Computed values

* TiMo5 [P2/m]: GGA-PBEsol density of states within about 0.2 eV of the Fermi energy 0.604 states/eV per atom
* PdNiSi [P-62m], +1.5% uniaxial strain along [0001]: DFT-LDA density of states within about 0.2 eV of the Fermi energy 0.247 states/eV per atom
* intermetallic YMnAl [P4/nmm]: GGA-PBEsol density of states within about 0.2 eV of the Fermi energy 0.882 states/eV per atom, spin polarization near the Fermi level -39.07 %, Hill shear modulus 32.32 GPa, Young's modulus (Voigt–Reuss–Hill average) 85.36 GPa, second-order elastic constant C11 136.4 GPa, second-order elastic constant C12 51.56 GPa
* Ta2VSi6 [C222], -1.5% biaxial strain in the (001) plane: GGA-PBE density of states within about 0.2 eV of the Fermi energy 0.415 states/eV per atom, total energy per atom referenced to zero strain 8.498 meV/atom, mean in-plane stress (negative in compression) -6.451 GPa
* GeBi₂I₂ [R3̄m]: DFT-LDA (remark: doubtful) density of states within about 0.2 eV of the Fermi energy 0.038 states/eV per atom
* PdNiGeSi [Pm], +3% biaxial strain in the (001) plane: GGA-PBE density of states within about 0.2 eV of the Fermi energy 0.258 states/eV per atom, total energy per atom referenced to zero strain 14.85 meV/atom, mean in-plane stress (negative in compression) 5.152 GPa
* Mo2Nb2CN3 [P3m1]: PW91 density of states within about 0.2 eV of the Fermi energy 0.340 states/eV per atom
* NbMoSSe₃ [P3m1]: PBE+D3(BJ) density of states within about 0.2 eV of the Fermi energy 0.487 states/eV per atom
* intermetallic Ti₃WIrCu₅ [Amm2], at 4 GPa: r2SCAN meta-GGA density of states within about 0.2 eV of the Fermi energy 0.624 states/eV per atom
* Pd2Ni2GeSi3 [Pm], +2% biaxial strain in the (001) plane: optB86b-vdW density of states within about 0.2 eV of the Fermi energy 0.275 states/eV per atom
* cerium nitride (CeN₂) [Fm3̄m], at 6 GPa: GGA-PBE density of states within about 0.2 eV of the Fermi energy 0.886 states/eV per atom, average Fermi velocity 3.333 10⁵ m/s
* intermetallic Fe₃Ni₂ [C2/m], -2.4% biaxial strain in the (100) plane: GGA-PBEsol density of states within about 0.2 eV of the Fermi energy 1.136 states/eV per atom, largest on-site spin moment 2.447 μB, mean in-plane stress (negative in compression) -4.867 GPa; vs lab value: unstrained Fe0.6Ni0.4 (alloy, Fm-3m): ordered moment = 2.44 μB (polycrystal, for Fe, 298 K, disordered, neutron scattering)
* CaAl2 [Fd-3m], on the lattice of CaPd2: GGA-PBE density of states within about 0.2 eV of the Fermi energy 0.451 states/eV per atom
* rhenium boride (Re₃B) [Cmcm], at 4 GPa: WC density of states within about 0.2 eV of the Fermi energy 0.553 states/eV per atom
* silver indium silicide (Ag₂In₂Si) [Cm]: DFT-LDA density of states within about 0.2 eV of the Fermi energy 0.374 states/eV per atom
* manganese gallium phosphide (Mn₃GaP) [Pm3̄m]: r2SCAN meta-GGA (remark: not the ground state) density of states within about 0.2 eV of the Fermi energy 0.306 states/eV per atom, spin polarization near the Fermi level -50.33 %, largest on-site spin moment 3.758 μB
* ZnGeTe₂ [P4/mmm]: PW91 density of states within about 0.2 eV of the Fermi energy 0.242 states/eV per atom, average Fermi velocity 5.952 10⁵ m/s
* gold aluminum telluride (AuAlTe₂) [P3m1], -2.4% biaxial strain in the (0001) plane: optB88-vdW density of states within about 0.2 eV of the Fermi energy 0.271 states/eV per atom, average Fermi velocity 2.754 10⁵ m/s, total energy per atom referenced to zero strain 6.411 meV/atom, mean in-plane stress (negative in compression) -1.151 GPa
* intermetallic Ta₂Mo₃Co₃ [Amm2], at 3 GPa: optB88-vdW density of states within about 0.2 eV of the Fermi energy 1.242 states/eV per atom
* L12 PtCu₃: DFT-LDA density of states within about 0.2 eV of the Fermi energy 0.413 states/eV per atom
* intermetallic Pd₃Li [Pm3̄m], on the lattice of Pd3Sn: revPBE density of states within about 0.2 eV of the Fermi energy 1.208 states/eV per atom, average Fermi velocity 2.751 10⁵ m/s
* intermetallic Sc₂HfNbAg₄ [Pmm2]: DFT-LDA density of states within about 0.2 eV of the Fermi energy 0.928 states/eV per atom
* Ni₂GeSi [P2₁/m], at 7.5 GPa: PW91 density of states within about 0.2 eV of the Fermi energy 0.294 states/eV per atom
* BC8 Sn: GGA-PBE density of states within about 0.2 eV of the Fermi energy 0.278 states/eV per atom, E − E(diamond structure) 81.91 meV/atom
* barium ruthenium niobium oxide (Ba₂RuNbO₆) [P4/mmm]: DFT-LDA density of states within about 0.2 eV of the Fermi energy 0.413 states/eV per atom, spin polarization near the Fermi level -2.22 %, largest on-site spin moment 0.324 μB
* intermetallic TiTaAl₂ [Pmmm], on the lattice of TiTaSi2: GGA-PBE density of states within about 0.2 eV of the Fermi energy 0.647 states/eV per atom
* chromium bismuth molybdenum antimonide (CrBiMoSb₃) [Pm], +1.2% uniaxial strain along [100]: PW91 density of states within about 0.2 eV of the Fermi energy 0.428 states/eV per atom, spin polarization near the Fermi level -27.69 %, largest on-site spin moment 3.577 μB
* LiCuBi2S6 [R3], +2.4% biaxial strain in the (0001) plane: GGA-PBE density of states within about 0.2 eV of the Fermi energy 0.828 states/eV per atom, total energy per atom referenced to zero strain 4.761 meV/atom, mean in-plane stress (negative in compression) 1.363 GPa
* intermetallic Fe₂Co₃Ag₃ [Pmmm]: GGA-PBE density of states within about 0.2 eV of the Fermi energy 0.824 states/eV per atom, spin polarization near the Fermi level -65.20 %, largest on-site spin moment 2.953 μB
* titanium molybdenum sulfide (TiMoS₄) [P6̄m2], -0.75% uniaxial strain along [1-100]: LAK (remark: doubtful: the average over energy may be far from the value at the Fermi level itself, and can even change the other way) density of states within about 0.2 eV of the Fermi energy 0.134 states/eV per atom
* hafnium zirconium niobium nitride (HfZrNbN₃) [Imm2], +1.5% biaxial strain in the (100) plane: MS2 density of states within about 0.2 eV of the Fermi energy 0.345 states/eV per atom
* intermetallic LuAg₂ [I4/mmm]: TPSS density of states within about 0.2 eV of the Fermi energy 0.358 states/eV per atom, average Fermi velocity 6.620 10⁵ m/s